{"formula": "wurtzite CdSe", "sg": "P6_3mc", "case": "neutral V_Cd, supercell size: 36 atoms, chemical potential limit: Cd-rich", "xc": "DFT-PBE", "remark": "doubtful", "E_f [eV]": 3.36}
{"formula": "ordered GaSe0.25S0.75", "sg": "P3m1", "case": "neutral V_Se, (0001) biaxial strain ε = -2.4%, 32-atom cell, relative to the pure elements", "xc": "PBE+D3(BJ)", "E_f [eV]": 2.00}
{"formula": "NbW2MoS8", "sg": "P3m1", "case": "neutral Nb-on-W antisite (site 2 of 2), 36-atom cell, from the pure elements", "xc": "PET-OMAD-S (machine-learned potential)", "remark": "doubtful: it includes the strain energy of another functional's geometry", "E_f [eV]": -0.93}
{"formula": "t-HfO2", "case": "neutral V_O, supercell size: 24 atoms, chemical potential limit: Hf-rich", "xc": "MACE-MPA-0 (machine-learned potential)", "E_f [eV]": 0.23}
{"formula": "Bi3TeSe2", "sg": "P3m1", "case": "neutral V_Bi (site 6 of 6), 36-atom supercell, elemental reference states", "xc": "DFT (LDA)", "remark": "doubtful", "E_f [eV]": 2.41}
{"formula": "ordered Sn0.5Ge0.5Si2N4", "sg": "Pm", "case": "neutral Ge_Si (site 3 of 4), 28-atom supercell, elemental reference states", "xc": "PET-OMat-S (machine-learned potential)", "E_f [eV]": 2.23}
{"formula": "Cd5Zn2SSe6", "sg": "R3m", "case": "neutral Cd vacancy (site 5 of 5), 42-atom cell, from the pure elements", "xc": "MACE-MPA-0 (machine-learned potential)", "E_f [eV]": 2.42}
{"formula": "graphite (C)", "sg": "P63/mmc", "case": "neutral C vacancy (site 2 of 2), under +3% of biaxial strain in the (0001) plane, 48-atom cell, from the pure elements", "xc": "r²SCAN+rVV10", "remark": "doubtful: the cell's symmetry or starting geometry may have kept it from a lower structure", "E_f [eV]": 8.02}
{"formula": "HfTiS2Se2", "sg": "Pm", "case": "neutral S vacancy (next to 2 Hf and 1 Ti), 24-atom cell, from the pure elements", "xc": "r²SCAN+rVV10", "remark": "doubtful: it includes the strain energy of another functional's geometry", "E_f [eV]": 3.54}
{"formula": "MoCr3B4", "sg": "Amm2", "case": "neutral Cr vacancy (site 1 of 2), 24-atom cell, from the pure elements", "xc": "SevenNet-l3i5 (machine-learned potential)", "E_f [eV]": 2.07}
{"formula": "α-Ge3N4", "case": "neutral V_N (site 4 of 4), supercell size: 28 atoms, chemical potential limit: Ge-rich", "xc": "SevenNet-l3i5+D3(BJ) (machine-learned potential)", "E_f [eV]": 1.61}
{"formula": "CoNiSi4", "sg": "R-3m", "case": "neutral Si_Ni, 24-atom supercell, elemental reference states", "xc": "DFT-r2SCAN", "E_f [eV]": 3.46}
{"formula": "CrCS", "sg": "Pmn21", "case": "neutral Cr vacancy, 24-atom cell, from the pure elements", "xc": "MACE-MPA-0 (machine-learned potential)", "remark": "doubtful: it relaxed to a cell whose proportions differ from the given one's by over 8%", "E_f [eV]": 2.51}
{"formula": "rhombohedral KNbO3", "sg": "R3m", "case": "neutral K vacancy, 35-atom cell, from the pure elements", "xc": "MACE-MPA-0 (machine-learned potential)", "E_f [eV]": 3.60}
{"formula": "ordered Ge1.5Si1.5N4", "sg": "P-6", "case": "neutral Ge_Si, 28-atom supercell, elemental reference states", "xc": "DFT-PBEsol", "E_f [eV]": 2.49}
{"formula": "Mo6SbS8", "sg": "R-3", "case": "neutral Sb_S (next to 3 Mo and 1 Sb), 30-atom supercell, elemental reference states", "xc": "DFT-PBEsol", "E_f [eV]": 3.10}